compound; system; functional; remark; transition-state energy relative to that on the clean surface, both referenced to the gas phase [eV]
RhH(CO)4* → Rh(CO)4* + H* on Rh(111) precovered with 9.9 H/nm²; 1.01 nm² cell; rev-vdW-DF2; "this method missed its lab check on clean surfaces' barriers; the clean surface's value is doubtful"; 0.30
the reaction CH3CH2OH* → CH3CHOH* + H* on Ru(0001) precovered with 1.3 dmbd per nm²; 1.59 nm² cell, dmbd: 2,3-dimethylbutadiene; r2SCAN+rVV10//rev-vdW-DF2; "the same calculation in rev-vdW-DF2 missed its lab check on clean surfaces' barriers; the clean surface's cell may differ in width"; 0.25